Computed values

We ran r²SCAN+rVV10 on C11H6As2Fe3O9 (Cmc21) and found that its average partial charge on iron by Bader partitioning is 0.64 e, its average partial charge on hydrogen by Bader partitioning is 0.08 e, its average partial charge on carbon by Bader partitioning is 0.73 e, its average partial charge on arsenic by Bader partitioning is 0.18 e and its average partial charge on oxygen by Bader partitioning is -1.20 e.
When RbSi (P-43n) is calculated with DFT-r2SCAN, the average partial charge on rubidium by Bader partitioning is 0.74 e and the average partial charge on silicon by Bader partitioning is -0.74 e.
We ran DFT-r2SCAN on Cm2Ni2Cu (Immm) and found that its Bader partial charge averaged over Cm sites is 1.06 e, its average partial charge on nickel by Bader partitioning is -0.80 e and its average partial charge on copper by Bader partitioning is -0.52 e.
When CaTi2O4 (Cmcm) is calculated with r²SCAN+U, the average partial charge on calcium by Bader partitioning is 1.56 e, the average partial charge on titanium by Bader partitioning is 2.02 e and the average partial charge on oxygen by Bader partitioning is -1.40 e.
When Y2MgPt4Si3 (P-4m2) is calculated with DFT-r2SCAN, the average partial charge on yttrium by Bader partitioning is 1.83 e, the average partial charge on magnesium by Bader partitioning is 1.58 e, the average partial charge on platinum by Bader partitioning is -1.85 e and the average partial charge on silicon by Bader partitioning is 0.72 e.
We ran r²SCAN+U on CuAuF6 (P2_1/c) and found that its average partial charge on copper by Bader partitioning is 1.51 e, its average partial charge on gold by Bader partitioning is 1.93 e and its average partial charge on fluorine by Bader partitioning is -0.57 e.
We ran DFT-r2SCAN on NaLiCu2Cl4 (I-42m) and found that its average partial charge on sodium by Bader partitioning is 0.88 e, its average partial charge on lithium by Bader partitioning is 0.90 e, its average partial charge on copper by Bader partitioning is 0.64 e and its average partial charge on chlorine by Bader partitioning is -0.76 e.
We ran r²SCAN+U on SrLaMnFeO6 (Pmma) and found that its average partial charge on strontium by Bader partitioning is 1.62 e, its average partial charge on lanthanum by Bader partitioning is 2.16 e, its average partial charge on manganese by Bader partitioning is 1.99 e, its average partial charge on iron by Bader partitioning is 1.91 e and its average partial charge on oxygen by Bader partitioning is -1.28 e.
When Mg8IrPt2 (C2/m) is calculated with DFT-r2SCAN, the average partial charge on magnesium by Bader partitioning is 1.51 e, the average partial charge on iridium by Bader partitioning is -4.62 e and the average partial charge on platinum by Bader partitioning is -3.73 e.
We ran DFT-r2SCAN on CrMnFeAl (R3m) and found that its average partial charge on chromium by Bader partitioning is 0.24 e, its average partial charge on manganese by Bader partitioning is -0.41 e, its average partial charge on iron by Bader partitioning is -0.91 e and its average partial charge on aluminum by Bader partitioning is 1.08 e.
When YPtAl2 (Pnma) is calculated with DFT-r2SCAN, the average partial charge on yttrium by Bader partitioning is 1.65 e, the average partial charge on platinum by Bader partitioning is -4.03 e and the average partial charge on aluminum by Bader partitioning is 1.19 e.
We ran DFT-r2SCAN on Y3PtCu3 (Imm2) and found that its average partial charge on yttrium by Bader partitioning is 1.62 e, its average partial charge on platinum by Bader partitioning is -1.68 e and its average partial charge on copper by Bader partitioning is -1.06 e.
We ran r²SCAN+rVV10 on La2GaBi (Cmcm) and found that its average partial charge on lanthanum by Bader partitioning is 1.44 e, its average partial charge on gallium by Bader partitioning is -1.29 e and its average partial charge on bismuth by Bader partitioning is -1.59 e.
When Rb2Y4Cu4S9 (C2/m) is calculated with DFT-r2SCAN, the average partial charge on rubidium by Bader partitioning is 0.81 e, the average partial charge on yttrium by Bader partitioning is 2.00 e, the average partial charge on copper by Bader partitioning is 0.45 e and the average partial charge on sulfur by Bader partitioning is -1.27 e.
When BaNi3Zn2 (P6/mmm) is calculated with DFT-r2SCAN, the average partial charge on barium by Bader partitioning is 1.13 e, the average partial charge on nickel by Bader partitioning is -0.37 e and the average partial charge on zinc by Bader partitioning is -0.01 e.
When La2In (Pnma) is calculated with DFT-r2SCAN, the average partial charge on lanthanum by Bader partitioning is 0.91 e and the average partial charge on indium by Bader partitioning is -1.81 e.
We ran DFT-r2SCAN on TiFePtGa (F-43m) and found that its average partial charge on titanium by Bader partitioning is 1.45 e, its average partial charge on iron by Bader partitioning is -0.12 e, its average partial charge on platinum by Bader partitioning is -1.62 e and its average partial charge on gallium by Bader partitioning is 0.29 e.
When AgMn3I8 (C2/m) is calculated with r²SCAN+U+rVV10, the average partial charge on silver by Bader partitioning is 0.43 e, the average partial charge on manganese by Bader partitioning is 1.21 e and the average partial charge on iodine by Bader partitioning is -0.51 e.
We ran DFT-r2SCAN on MgV4Rh5 (P4/mmm) and found that its average partial charge on magnesium by Bader partitioning is 1.56 e, its average partial charge on vanadium by Bader partitioning is 1.13 e and its average partial charge on rhodium by Bader partitioning is -1.22 e.
When Mn3Fe13 (Amm2) is calculated with DFT-r2SCAN, the average partial charge on manganese by Bader partitioning is 0.24 e and the average partial charge on iron by Bader partitioning is -0.06 e.
When In3Te (Imm2) is calculated with r²SCAN+rVV10, the average partial charge on indium by Bader partitioning is 0.24 e and the average partial charge on tellurium by Bader partitioning is -0.73 e.
We ran DFT-r2SCAN on Cr2Rh3Ir3 (Pm) and found that its average partial charge on chromium by Bader partitioning is 1.08 e, its average partial charge on rhodium by Bader partitioning is -0.22 e and its average partial charge on iridium by Bader partitioning is -0.50 e.
When FeIrAl2 (Fm-3m) is calculated with DFT-r2SCAN, the average partial charge on iron by Bader partitioning is -0.75 e, the average partial charge on iridium by Bader partitioning is -3.54 e and the average partial charge on aluminum by Bader partitioning is 2.15 e.
We ran DFT-r2SCAN on CuAlGe2S6 (C2/c) and found that its average partial charge on copper by Bader partitioning is 0.59 e, its average partial charge on aluminum by Bader partitioning is 2.34 e, its average partial charge on germanium by Bader partitioning is 1.41 e and its average partial charge on sulfur by Bader partitioning is -0.96 e.
We ran DFT-r2SCAN on CsRbPb2F6 (Amm2) and found that its average partial charge on cesium by Bader partitioning is 0.92 e, its average partial charge on rubidium by Bader partitioning is 0.91 e, its average partial charge on lead by Bader partitioning is 1.55 e and its average partial charge on fluorine by Bader partitioning is -0.82 e.
When Y5In2Si (Pbam) is calculated with DFT-r2SCAN, the average partial charge on yttrium by Bader partitioning is 1.40 e, the average partial charge on indium by Bader partitioning is -2.25 e and the average partial charge on silicon by Bader partitioning is -2.52 e.
When CsK2Hg2Br7 (I4/mmm) is calculated with r²SCAN+rVV10, the average partial charge on cesium by Bader partitioning is 0.87 e, the average partial charge on potassium by Bader partitioning is 0.88 e, the average partial charge on mercury by Bader partitioning is 0.76 e and the average partial charge on bromine by Bader partitioning is -0.59 e.
When La2Ni3IrSn4 (P-4m2) is calculated with DFT-r2SCAN, the average partial charge on lanthanum by Bader partitioning is 1.55 e, the average partial charge on nickel by Bader partitioning is -0.56 e, the average partial charge on iridium by Bader partitioning is -1.30 e and the average partial charge on tin by Bader partitioning is -0.03 e.
We ran DFT-r2SCAN on Ca4Cu (Pm-3m) and found that its average partial charge on calcium by Bader partitioning is 0.81 e and its average partial charge on copper by Bader partitioning is -3.25 e.
When La2Pd3Sb (P6_3/mmc) is calculated with DFT-r2SCAN, the average partial charge on lanthanum by Bader partitioning is 1.64 e, the average partial charge on palladium by Bader partitioning is -0.85 e and the average partial charge on antimony by Bader partitioning is -0.72 e.
When NaAgCu2Se2 (P-3m1) is calculated with DFT-r2SCAN, the average partial charge on sodium by Bader partitioning is 0.86 e, the average partial charge on silver by Bader partitioning is 0.28 e, the average partial charge on copper by Bader partitioning is 0.31 e and the average partial charge on selenium by Bader partitioning is -0.88 e.
When ordered Mg0.5Zn1.5Pd (C2/m) is calculated with DFT-r2SCAN, the average partial charge on magnesium by Bader partitioning is 1.59 e, the average partial charge on palladium by Bader partitioning is -1.02 e and the average partial charge on zinc by Bader partitioning is 0.15 e.